Computed values

crystal & case & method & remark & result \\
\hline
Ga-doped, O-deficient tetragonal ZrO$_2$ (P42/nmc) with Ga on 12.5% of cation sites and compensating vacancies on 3.12% of O sites & lattice-matched to the polar phase's (001) plane under -2% biaxial strain, own minimum-energy orientation, cation disorder from a single Zr$_{28}$Ga$_4$O$_{62}$ SQS & r2SCAN & not checked against measurements; the tetragonal cell is distorted, and is tetragonal only on average & average ion-clamped dielectric constant ε$_∞$ 4.94 \\
missing O atom near the interface of amorphous HfO$_2$ with amorphous InGaZnO$_4$ & 3.3 Å from interface 2 in a-HfO$_2$, coordinated by 4 Hf & r2SCAN & one site in one model; shallow levels aren't counted; a lower structure may be missing & charge state stable throughout the band gap of amorphous InGaZnO$_4$ 2 e \\
F$_2$ on Cl-terminated Si$_{0.5}$Ge$_{0.5}$(100)-(2×1), with one Cl per dimer atom & coverage 0.82 per nm², reacted: split into 2 × F (on Si), 1 F-F bond opened & rev-vdW-DF2//r²SCAN+rVV10 & not checked against measurements; one random arrangement of the alloy; other products may be lower & E$_{ads}$ for reactive adsorption from the gas phase (negative if exothermic) -6.66 eV \\
gas-phase reaction Bi(NMe2) → Bi + NMe2 & - & ωB97M-V//PBE0-D3(BJ) & not checked against measurements; a ground state's spin is unsure & bond dissociation enthalpy at 298 K 143.0 kJ/mol; ΔG$_{rxn}$ at 298 K and 1 bar 107 kJ/mol; ΔG$_{rxn}$ at 500 K and 1 bar 83 kJ/mol; ΔG$_{rxn}$ at 700 K and 1 bar 60 kJ/mol \\
wurtzite AlN co-doped with Zn (6.25% of cation sites) and Mo (2.08% of cation sites) & zero stress, single Al$_{44}$Zn$_3$MoN$_{48}$ SQS, lowest-energy unconstrained switching path found, 48 f.u. reversed & r²SCAN+rVV10 & not checked against measurements & transition-state energy for polarization switching, relative to the initial polar state 81.7 meV per formula unit \\
F-terminated wurtzite ZnO(10$\bar{1}$0) with 11.9 F/nm² & reaction Zn(NH2)2* → Zn vacancy + Zn(NH2)2(g) at a top Zn atom (originally bonded to 4 F and 1 O), 1.34 nm^2 surface supercell & r²SCAN+rVV10 & not checked against measurements; the surface is metastable, as it has a lower form & E$_{des}$ of the etch product 3.47 eV \\
gaseous Ni(CH3N(CH3)CH2CH(CH2)O)(dmap) & dmap: 1-dimethylamino-2-propoxide & ωB97M-V//ωB97X-D3(BJ) & - & multiplicity of the electronic ground state 2 \\
clean Ir(111) & Cl atom (bonded to 3 Ir of the surface) of reacted ClF3 (split into Cl (on Ir) and 3 × F (on Ir)), at a coverage of 0.98/nm² & r²SCAN on r²SCAN+rVV10 geometries & other products may be lower & ground-state Bader charge of Cl -0.25 e; q$_{Bader}$(Cl) with the core hole (hole charge included) 0.07 e; ΔN$_{Bader}$ of the adsorbate (core-hole state minus ground state, overestimates charge transfer) 0.73 \\
amorphous In-Ga-Zn oxide (In:Ga:Zn = 1:3:6) & Zn atom (bonded to 3 O; to 4 O without the defect; 2.45 Å from the defect) at an O vacancy (charge 0; the missing O was bonded to 1 In, 1 Ga and 1 Zn; nearest metals Ga at 1.7 Å, In at 1.8 Å, Zn at 2.5 Å, Zn at 3.3 Å and Zn at 3.5 Å) & r2SCAN & not checked against measurements; a learned potential made the glass; with the core hole its sign may differ & initial-state Zn 1s binding energy relative to the average for zinc in the defect-free film 0.97 eV; defect-induced initial-state shift in the Zn 1s binding energy of the same atom 0.88 eV \\
α-cristobalite SiO2(101) with 4.9 single silanols per nm² & Cl atom (bonded to Sn; 4.5 Å above the adsorbate-free surface's top heavy atom) of intact adsorbed SnCl4, coverage 0.61 per nm² & PBEsol ΔSCF on r²SCAN+rVV10 geometries & its lab check passed, but had no case like this & Cl 2p3/2 BE (vs. E$_{vac}$ of the adsorbate-free surface, one-point calibration to experiment) 204.71 eV \\
initially bare Pt(111), after adsorbing 15.0 O per nm² & 0.80 nm² cell & r²SCAN+rVV10 & a rebuilt layer, which a real surface needn't reach; r2SCAN+rVV10's magnetism here may be an artefact & broken back-bond count per simulation cell 22 \\
amorphous In-Ga-Zn-O (In:Ga:Zn = 5:1:6) & O atom (neighbours Ga at 1.88 Å (which has 4 O), Zn at 2.02 Å (4 O), In at 2.15 Å (6 O), Zn at 2.19 Å (5 O)), defect-free, melt-quenched sample 2, broadened by 1 eV, energy scale aligned to the experimental peak of ZnO & r²SCAN with half a core hole & such values missed their lab check; a learned potential made the glass & leading-edge position of the O K-edge XAS at σ$_{abs}$ = 0.25 Mb 532.24 eV; centroid energy of the O K-edge absorption spectrum between 528 and 548 eV 538.70 eV; O K-edge NEXAFS peak position (1st of 2) 535.1 eV; photon energy of O K-edge absorption peak 2 of 2 538.7 eV \\
gaseous NbF4 & name: niobium tetrafluoride & CCSD(T)//ωB97X-D3(BJ) & not checked against measurements & first vertical ionization energy 8.98 eV; adiabatic ionisation potential (AIP) 8.20 eV; vertical electron affinity 0.57 eV; AEA 1.73 eV; vertical electron detachment energy of the anion 2.57 eV \\
gas-phase reaction Ru(C2H5)Cp(CO)2 + cyclo[OSiH2OSiH2OSiH2OSiH2] → Ru(OSiH2OSiH2OSiH2OSiH2CH2CH3)Cp(CO)2 & second reactant: a molecular model of a siloxane ring of four Si; surface modeled: silica & transition-state theory with Eckart tunneling on PBE0-D3(BJ)//ωB97X-D3(BJ) & not checked against measurements; part of the path wasn't followed, so the barrier may be higher & decadic logarithm of the reaction rate constant in cm³ per molecule per second at 100 °C in the high-pressure limit -50.7; decadic logarithm of the reaction rate constant in cm³ per molecule per second at 200 °C in the high-pressure limit -43.5; decadic logarithm of the reaction rate constant in cm³ per molecule per second at 300 °C in the high-pressure limit -38.8; decadic logarithm of the reaction rate constant in cm³ per molecule per second at 400 °C in the high-pressure limit -35.4 \\
nitrogen substituting for oxygen in amorphous indium zinc oxide with In:Zn = 1:1 & charge +1, as N bonded to an O, with O bonded to In at 2.13 Å, In at 2.20 Å, In at 2.29 Å, and N bonded to In at 2.08 Å, In at 2.19 Å, In at 2.21 Å & r2SCAN & a learned potential made the glass & O–N bond length 1.568 angstrom; highest local vibrational mode frequency of the defect (harmonic, frozen host) 762 cm⁻¹; net Bader charge of that oxygen atom -0.92 e; net Bader charge of that nitrogen atom -0.92 e \\
a single Cu adatom at a B step (with a triangular microfacet), with Al in every second site of its edge, of Cu(111) & - & transition-state theory on PBEsol with r²SCAN+rVV10's prefactor & the same calculation in r2SCAN+rVV10 missed its lab check on barriers; the added element's arrangement is assumed; the prefactor is assumed, and may be tenfold off & step-edge exchange rate per path for adatom descent at 25 °C 4.2e+10 s⁻¹; step-edge exchange rate per path for adatom descent at 100 °C 9.1e+10 s⁻¹ \\
bare amorphous InGaZnO4 & Cl atom (bonded to Ti, and to Ga of the surface) of intact adsorbed TiCl4, coverage 0.86 per nm² & r²SCAN ΔSCF on r²SCAN+rVV10 geometries & its lab check passed, but had no case like this; one small patch, and a learned potential made the glass & Cl 2p3/2 BE (vs. E$_{vac}$ of the adsorbate-free surface, one-point calibration to experiment) 204.73 eV \\
4H-silicon carbide & Ni$_{\mathrm{i}}$ defect, 4H polytype, charge +2, spin 1, about C3v symmetry, nucleus: C with 4 Si at 1.88 to 1.90 Å, 5.0 Å from the atom with the most spin, mean of 6 alike & r²SCAN on HSE06 geometries & in a test radical the isotropic part was over 25% off the all-electron value & carbon-13 contact hyperfine coupling 1.85 MHz; dipolar part of the ¹³C hyperfine interaction, (A∥ − A$_{iso}$)/2 0.36 MHz \\
O vacancy filled by one H in amorphous In-Ga-Zn oxide, In:Ga:Zn atomic ratio 1:3:2 & at E$_F$ = E$_{CBM}$, against ½O$_2$ and ½H$_2$ & r2SCAN & a learned potential made the glass; not checked against measurements & SD of E$_{form}$ over sites (charge state +1) 0.45 eV \\
amorphous In-Ga-Zn oxide (In:Ga:Zn = 5:1:3) & O atom (of a hydroxyl; neighbours Ga at 1.89 Å (which has 4 O), In at 2.16 Å (6 O); H at 1.010 Å; 1.01 Å from the defect) at interstitial H (charge -1; as a hydroxyl; nearest metals Ga at 2.4 Å, Ga at 2.5 Å, In at 2.6 Å, Zn at 3.0 Å and In at 3.1 Å) & HSE06 on r²SCAN geometries & such values missed their lab check; a learned potential made the glass; it may ionize in a larger cell; metals trap two of the electrons, and in HSE06 such forms are almost never as stable as charge +1; includes a lasting rearrangement of the glass; the sign means little, as η is near 1 & nuclear quadrupole coupling constant C_Q of ¹⁷O 5.18 MHz; EFG tensor asymmetry 0.76 \\
reaction SiH(SiH$_3$)$_2$(g) → SiH$_3$SiH(g) + SiH$_3$(g) & - & r²SCAN-D4//ωB97X-D3(BJ) & not checked against measurements & dissociation energy at 0 K 2.76 eV \\
TiNCl$_2$* → TiNCl* + Cl* on N/Ti-terminated TiN(100) & - & harmonic transition-state theory on r²SCAN+rVV10//rev-vdW-DF2 & the same calculation in rev-vdW-DF2 missed its lab check on barriers & decadic logarithm of the forward rate coefficient in s⁻¹ at 200 °C -3.8; decadic logarithm of the forward rate coefficient in s⁻¹ at 300 °C -0.9; decadic logarithm of the forward rate coefficient in s⁻¹ at 400 °C 1.1; log10(k$_{rev}$/s⁻¹) at 300 °C, per site at unit coverages 7.7 \\
gas-phase dissociation B(O)Me⁺ → BO + CH3⁺ & - & ωB97M-V//ωB97X-D3(BJ) & not checked against measurements & dissociation energy D_0 2.76 eV \\
gas-phase reaction InH3 → InH + H2 & - & CCSD(T)//PBE0-D3(BJ) & not checked against measurements & ΔH^‡(298 K), single step 212.3 kJ/mol \\